First-principles data

* ScLa7 in P-6m2: DFT (PBEsol) (remark: doubtful: the cell and its end members may not have kept one structure) energy of mixing from Sc and La in the P63/mmc structure 18.40 meV/atom
* ScLa in Pmma: DFT-LDA (remark: doubtful: it includes the strain energy of another functional's geometry) energy of mixing from Sc and La in the P63/mmc structure 44.92 meV/atom